CdZn2In2O6 in R3m by DFT-PBEsol => elastic constant C13 92.79 GPa, elastic constant C33 204.8 GPa, elastic constant C44 30.94 GPa, polycrystalline Poisson's ratio ν (Hill average) 0.379, longitudinal wave velocity of the polycrystalline aggregate 5.395 km/s, transverse wave speed c_T in a polycrystalline solid 2.384 km/s